According to DFT-LDA, ZnHf2 (space group I4/mmm) (remark: without LO-TO splitting) has a highest zone-center phonon of 171 cm-1. At the DFT (PBE) level, SnCsClIBr (space group P4/mmm) (+2.4% uniaxial strain along [100]) (remark: doubtful) shows an energy relative to the unstrained cell of 2.561 meV/atom. According to PBE+D3, ordered InAs0.5Sb0.5 (space group P3m1) (remark: without LO-TO splitting) has a highest zone-center phonon of 201 cm-1. According to GW (G0W0@PBEsol), anatase (TiO2) (-3% biaxial strain in the (001) plane) has a calculated smallest direct gap of 4.351 eV. Experimentally, unstrained TiO2 (anatase, I41/amd) has a smallest direct gap of 3.5 eV.